First-principles data

| formula | case | theory | remark | result |
|---|---|---|---|---|
| gas-phase reaction Y(iPr-fmd)3 + NH3 → Y(NH2)(iPr-fmd)2 + HiPr-fmd | iPr-fmd: N,N'-diisopropylformamidinato | ωB97M-V//PBE0-D3(BJ) | not checked against measurements | heat of reaction at 298 K (ΔH, negative if exothermic) 128.1 kJ mol⁻¹; Gibbs free energy of reaction at 298 K and 1 bar 100 kJ mol⁻¹; Gibbs free energy of reaction at 500 K and 1 bar 79 kJ mol⁻¹; Gibbs free energy of reaction at 700 K and 1 bar 56 kJ mol⁻¹ |
| reaction TiCpCl2* → TiCpCl* + Cl* on Al-terminated γ-TiAl(110) | - | r2SCAN+rVV10//rev-vdW-DF2 | the same calculation in rev-vdW-DF2 missed its lab check; the energy of spin polarization is rev-vdW-DF2's; the slab's lower magnetic state isn't used | Ea from the adsorbed reactant 0.34 eV |